Calculations on a (10-11)-oriented Zr2BeAl3 surface (R-3m) with r2SCAN yield a specific surface energy of 1.8 J/m2. With r2SCAN, we obtain for a (100)-oriented CaTe2O5 surface (P2_1/c) a specific surface energy of 0.3 J/m2. Calculations on a (110)-oriented Li3PSe4 surface (Pmn2_1) with r2SCAN yield a specific surface energy of 0.2 J/m2. Calculations on the (211) surface of BeRh2O4 (Fd-3m) with r2SCAN (remark: may be polar) yield a specific surface energy of 1.8 J/m2. Calculations on a (111)-oriented Ca2VO4 surface (Pbam) with r2SCAN yield a specific surface energy of 0.8 J/m2. Calculations on a (102)-oriented HgZn2BeTe4 surface (I-42m) with r²SCAN+rVV10 yield a specific surface energy of 0.4 J/m2. With r2SCAN, we obtain for a (110)-oriented SnGe2 surface (Pmma) a specific surface energy of 0.8 J/m2. With r2SCAN, we obtain for a (102)-oriented ZnPdO2 surface (P4_2/mmc) a specific surface energy of 1.2 J/m2. Calculations on the (010) facet of LaReO4(CO3) (Pca2_1) with r²SCAN+rVV10 yield a specific surface energy of 0.3 J/m2. With r2SCAN, we obtain for a (001)-oriented Hf5O2N5 surface (C2/m) a specific surface energy of 1.6 J/m2. Calculations on a (100)-oriented ZrGa2Al surface (I4/mmm) with r2SCAN yield a specific surface energy of 1.5 J/m2. Calculations on a (01-11)-oriented LaAlSi2 surface (P-3m1) with r2SCAN yield a specific surface energy of 0.9 J/m2. With r2SCAN, we obtain for a (100)-oriented Li2CuGeS4 surface (I-42m) a specific surface energy of 0.4 J/m2. Calculations on a (201)-oriented BaCu3Al2 surface (Cmmm) with r2SCAN yield a specific surface energy of 0.8 J/m2. With r²SCAN+U+rVV10, we obtain for a (11-1)-oriented Fe2O(NO3)4 surface (C2/c) a specific surface energy of 0.1 J/m2. Calculations on a (0001)-oriented MoHg6As7P7 surface (R3) with r²SCAN+rVV10 yield a specific surface energy of 0.2 J/m2. With r2SCAN, we obtain for the (001) surface of Sr2ZrGeO6 (I4/m) a specific surface energy of 1.3 J/m2. Calculations on a (30-32)-oriented ArXe35 surface (P-6m2) with r²SCAN+rVV10 yield a specific surface energy of 0.1 J/m2. With r2SCAN, we obtain for a (110)-oriented RuSi2 surface (C2/m) a specific surface energy of 1.7 J/m2. Calculations on the (10-11) surface of Y3Ge5 (P-62c) with r2SCAN yield a specific surface energy of 1.0 J/m2. With r²SCAN+rVV10, we obtain for the (11-1) surface of ZnTiN2 (Cc) a specific surface energy of 2.0 J/m2. With r²SCAN+rVV10, we obtain for a (110)-oriented Lu3Pd5 surface (Cmcm) a specific surface energy of 1.7 J/m2. Calculations on a (010)-oriented Nb2MoO8 surface (Cm) with r2SCAN yield a specific surface energy of 0.8 J/m2. With r2SCAN, we obtain for a (001)-oriented Ca10As2S7 surface (Cmc2_1) (remark: may be polar) a specific surface energy of 0.7 J/m2.